Computed values

* m-O₂Zr, (Nb_Zr + Fᵢ) complex, charge 0, atom: F with 4 Zr at 2.15 to 2.74 Å and 7 O at 2.30 to 2.73 Å, part of the defect: DFT-r2SCAN ground-state Bader charge of F -0.80 e
* HfO2 (Pca21), W on Hf's site, net spin 0 μB at charge -4 and 1 μB at charge -5: DFT-r2SCAN (remark: one charge is never the lowest (negative U); an unsure charge correction; one charge would lose its carrier to a band; such values missed their lab check) Franck–Condon energy EFC in final charge state -4, from the ground-state geometry of initial charge state -5 0.91 eV, HR factor, q = -4, starting at the q = -5 geometry 29, effective vibrational energy ħΩ of the charge -4 state along the -4/-5 configuration coordinate 24 meV, effective vibrational energy ħΩ of the charge -5 state along the -4/-5 configuration coordinate 24 meV, full width at half maximum of the emission band at 0 K for hole capture at charge -5 0.48 eV
* amorphous 1:1:2 indium-gallium-zinc oxide, O atom (bonded to 1 In, 1 Ga and 1 Zn; 3.54 Å from the defect) at interstitial H (charge -1; as a hydroxyl; nearest metals Zn at 2.2 Å, In at 2.4 Å, Zn at 2.4 Å, Zn at 2.7 Å and Zn at 3.0 Å): DFT-r2SCAN (remark: not checked against measurements; a learned potential made the glass; it may ionize in a larger cell; metals trap two of the electrons, and in HSE06 such forms are almost never as stable as charge +1; without the cell's charged background, about 0.2 eV higher per unit of positive charge; with the core hole its sign may differ) initial-state O 1s core-level binding energy shift relative to the O average in the defect-free film -0.27 eV, ΔEB(O 1s, initial state) with respect to the same site in the defect-free cell -0.12 eV
* single He atom inserted into amorphous Ti₄₂Si₈N₅₀, in one cell, at the most stable site, with nearby atoms N 2.40, N 2.48, N 2.53, N 2.60, N 2.65, Ti 2.66, Ti 2.89, Ti 3.03, Ti 3.18, Ti 3.19, Ti 3.20, Ti 3.26 Å away, without zero-point energy: DFT-r2SCAN (remark: not checked against measurements; a cell of the glass isn't fully settled; a learned potential made the glass) insertion energy at the most favourable site per atom, with respect to He gas 0.48 eV